## double perovskite CoCa2TeO6
r²SCAN+U results
elastic tensor component C46: 1.5 GPa

## manganoblödite (Na2Mn(SO4)2·4H2O)
r²SCAN+U results
elastic tensor component C11: 56.1 GPa
elastic tensor component C12: 26.9 GPa
elastic tensor component C13: 26.7 GPa
elastic tensor component C22: 56.6 GPa
elastic tensor component C23: 19.7 GPa
elastic tensor component C33: 72.7 GPa

## C11H11NO2 [P21]
r²SCAN+rVV10 results
elastic tensor component C11: 19.9 GPa
elastic tensor component C12: 8.8 GPa
elastic tensor component C13: 10.7 GPa
elastic tensor component C22: 20.5 GPa
elastic tensor component C23: 10.2 GPa
elastic tensor component C33: 19.6 GPa

## CoBPO6H2 [P3121]
r²SCAN+U results
elastic tensor component C11: 160 GPa
elastic tensor component C12: 63.4 GPa
elastic tensor component C13: 67.9 GPa
elastic tensor component C33: 203 GPa
elastic tensor component C44: 41.0 GPa
elastic tensor component C14: -1.2 GPa

## SnNi2Sb [Pmmn]
r²SCAN results
elastic tensor component C11: 193 GPa
elastic tensor component C12: 90.8 GPa
elastic tensor component C13: 102 GPa
elastic tensor component C22: 202 GPa
elastic tensor component C23: 89.1 GPa
elastic tensor component C33: 193 GPa

## Zn3Rh2Y2 [C2/m]
r²SCAN results
elastic tensor component C44: 71.5 GPa
elastic tensor component C55: 46.5 GPa
elastic tensor component C66: 33.5 GPa
elastic tensor component C15: 1.8 GPa
elastic tensor component C25: 3.4 GPa
elastic tensor component C35: 18.4 GPa

## AgCrSe2 (silver chromium diselenide) [P63/mmc]
r²SCAN results
elastic tensor component C11: 88.1 GPa
elastic tensor component C12: 28.2 GPa
elastic tensor component C13: 42.1 GPa
elastic tensor component C33: 216 GPa
elastic tensor component C44: 2.6 GPa

## orthorhombic LaInO3 [Pnma]
r²SCAN results
elastic tensor component C44: 61.5 GPa
elastic tensor component C55: 61.2 GPa
elastic tensor component C66: 78.4 GPa

## InNi2Sc6 [Immm]
r²SCAN results
elastic tensor component C44: 32.6 GPa
elastic tensor component C55: 31.2 GPa
elastic tensor component C66: 40.3 GPa

## NiCoSrP2 [I-4m2]
r²SCAN results
elastic tensor component C11: 197 GPa
elastic tensor component C12: 32.1 GPa
elastic tensor component C13: 62.1 GPa
elastic tensor component C33: 103 GPa
elastic tensor component C44: 50.3 GPa
elastic tensor component C66: 64.1 GPa

## Ti4CaS8 [C2/m]
r²SCAN results
elastic tensor component C46: 1.2 GPa

## Bi2PdF8 [C2/m]
r²SCAN+rVV10 results
elastic tensor component C11: 149 GPa
elastic tensor component C12: 73.1 GPa
elastic tensor component C13: 57.8 GPa
elastic tensor component C22: 211 GPa
elastic tensor component C23: 78.2 GPa
elastic tensor component C33: 71.3 GPa

## Nb2ZrSb [Cmcm]
r²SCAN results
elastic tensor component C44: 51.2 GPa
elastic tensor component C55: 105 GPa
elastic tensor component C66: 46.4 GPa

## BS (boron monosulfide) [P-3m1]
r²SCAN+rVV10 results
elastic tensor component C11: 312 GPa
elastic tensor component C12: 38.6 GPa
elastic tensor component C13: 8.6 GPa
elastic tensor component C33: 32.8 GPa
elastic tensor component C44: 6.3 GPa
elastic tensor component C14: -2.8 GPa

## PdTeI [P42/mmc]
r²SCAN+rVV10 results
elastic tensor component C11: 55.2 GPa
elastic tensor component C12: 17.3 GPa
elastic tensor component C13: 14.2 GPa
elastic tensor component C33: 88.7 GPa
elastic tensor component C44: 13.1 GPa
elastic tensor component C66: 16.4 GPa

## SnCu3O4 [Cm]
r²SCAN results
elastic tensor component C11: 92.6 GPa
elastic tensor component C12: 53.9 GPa
elastic tensor component C13: 67.7 GPa
elastic tensor component C22: 190 GPa
elastic tensor component C23: 80.3 GPa
elastic tensor component C33: 102 GPa

## Sn2FeSc8 [Immm]
r²SCAN results
elastic tensor component C44: 31.6 GPa
elastic tensor component C55: 50.4 GPa
elastic tensor component C66: 33.5 GPa

## In3ZrHf2 [Cmmm]
r²SCAN results
elastic tensor component C11: 157 GPa
elastic tensor component C12: 84.8 GPa
elastic tensor component C13: 75.2 GPa
elastic tensor component C22: 157 GPa
elastic tensor component C23: 74.5 GPa
elastic tensor component C33: 157 GPa

## CuNi3 [Cmmm]
r²SCAN results
elastic tensor component C44: 133 GPa
elastic tensor component C55: 47.5 GPa
elastic tensor component C66: 129 GPa

## Ir3NiTi4 [I4/mmm]
r²SCAN results
elastic tensor component C11: 291 GPa
elastic tensor component C12: 155 GPa
elastic tensor component C13: 201 GPa
elastic tensor component C33: 239 GPa
elastic tensor component C44: 87.2 GPa
elastic tensor component C66: 64.6 GPa

## BaHfTe3 [Pnma]
r²SCAN+rVV10 results
elastic tensor component C44: 27.1 GPa
elastic tensor component C55: 22.1 GPa
elastic tensor component C66: 35.3 GPa

## Y3Sc2S7 [Cm]
r²SCAN results
elastic tensor component C46: -3.4 GPa

## BiAu5Ag4 [P4/mmm]
r²SCAN results
remark: elastically unstable
elastic tensor component C11: 106 GPa
elastic tensor component C12: 114 GPa
elastic tensor component C13: 102 GPa
elastic tensor component C33: 133 GPa
elastic tensor component C44: 31.6 GPa
elastic tensor component C66: 54.2 GPa

## SeS2 (selenium disulfide) [C2]
r²SCAN+rVV10 results
elastic tensor component C46: 3.4 GPa

## In5CuSe8 [C2]
r²SCAN+rVV10 results
elastic tensor component C46: 0.1 GPa

## C14H8Mn2N2O10 [P21/c]
r²SCAN+rVV10 results
elastic tensor component C44: 9.1 GPa
elastic tensor component C55: 24.4 GPa
elastic tensor component C66: 14.2 GPa
elastic tensor component C15: 1.0 GPa
elastic tensor component C25: 1.4 GPa
elastic tensor component C35: 25.3 GPa

## CaS3O10 [P21/c]
r²SCAN results
elastic tensor component C11: 61.4 GPa
elastic tensor component C12: 22.9 GPa
elastic tensor component C13: 10.1 GPa
elastic tensor component C22: 55.7 GPa
elastic tensor component C23: 22.3 GPa
elastic tensor component C33: 55.5 GPa

## GaSmSb2 [C2221]
r²SCAN+rVV10 results
elastic tensor component C44: 33.0 GPa
elastic tensor component C55: 62.5 GPa
elastic tensor component C66: 36.2 GPa

## La3AsTe2 [C2/m]
r²SCAN+rVV10 results
elastic tensor component C44: 52.2 GPa
elastic tensor component C55: 52.5 GPa
elastic tensor component C66: 36.6 GPa
elastic tensor component C15: -23.6 GPa
elastic tensor component C25: 23.9 GPa
elastic tensor component C35: 0.1 GPa

## Nb5Ta2Ti [I4/mmm]
r²SCAN results
elastic tensor component C11: 205 GPa
elastic tensor component C12: 151 GPa
elastic tensor component C13: 134 GPa
elastic tensor component C33: 224 GPa
elastic tensor component C44: 26.6 GPa
elastic tensor component C66: 46.5 GPa

## GaTeF [Pm]
r²SCAN+rVV10 results
elastic tensor component C46: -1.6 GPa

## NaMg2Se2O7H [Pnma]
r²SCAN results
elastic tensor component C11: 93.9 GPa
elastic tensor component C12: 26.1 GPa
elastic tensor component C13: 52.5 GPa
elastic tensor component C22: 106 GPa
elastic tensor component C23: 26.8 GPa
elastic tensor component C33: 96.5 GPa